Computed values

formula; space group; functional; cell volume per atom [Å³ per atom]
Tl3PoF; Pm-3m; B1WC; 28.3